Compound  Case  Method  Remark  Result
reaction Ru(dmpd)2(g) + 14 O2(g) → Ru(s) + 14 CO2(g) + 11 H2(g)  dmpd: 2,4-dimethylpentadienyl  optB88-vdW//rev-vdW-DF2  this method missed its lab check, putting depositions too far uphill  ZPE-uncorrected reaction energy (electronic energies only) -54.52 eV; Gibbs reaction energy at 200 °C, all gases at 1 bar each -61.68 eV; Gibbs reaction energy at 300 °C, all gases at 1 bar each -62.83 eV; Gibbs reaction energy at 400 °C, all gases at 1 bar each -64.02 eV
N_O in amorphous In-Ga-Zn-O (In:Ga:Zn = 10:1:1)  O site originally coordinated by three In at 2.07, 2.10 and 2.16 Å, Fermi level at the CBM, relative to ½N2 and ½O2  DD-PBE0  a learned potential made the glass; not checked against measurements, and a related check on crystals missed; one site in one model  charged-state formation energy (q = +1) 5.54 eV; charged-state formation energy (q = -1) 4.60 eV
vanadium–lead neutral-atom pair in isolation  putative electronic ground state  scalar-relativistic r2SCAN  -  energy difference ΔE between the second-lowest and lowest electronic configurations found at a separation of 1.1 Å 0.03 eV; energy difference ΔE between the second-lowest and lowest electronic configurations found at a separation of 1.2 Å 0.11 eV; energy difference ΔE between the second-lowest and lowest electronic configurations found at a separation of 1.3 Å 0.47 eV; energy difference ΔE between the second-lowest and lowest electronic configurations found at a separation of 1.4 Å 0.72 eV; energy difference ΔE between the second-lowest and lowest electronic configurations found at a separation of 1.5 Å 0.93 eV; energy difference ΔE between the second-lowest and lowest electronic configurations found at a separation of 1.6 Å 0.58 eV
In-Zn-O in the amorphous phase (In:Zn at. ratio 1:5)  In atom (neighbours O at 2.04, 2.08, 2.12 and 2.13 Å; nearest metal Zn at 3.07 Å; 2.02 Å from the defect) at an O vacancy (charge +1; the missing O was bonded to 3 In; nearest metals In at 2.0 Å, In at 2.0 Å, In at 2.2 Å, Zn at 3.2 Å and Zn at 3.2 Å)  LAK on r2SCAN geometries  a learned potential made the glass; it may ionize in a larger cell; this form is never the stable one in HSE06  atomic s spin population ρs in the PAW sphere 0.004 electrons; l = 1 projected spin population in the atom's PAW augmentation sphere 0.002 electrons; d-orbital spin population in the atom's PAW sphere 0.004 electrons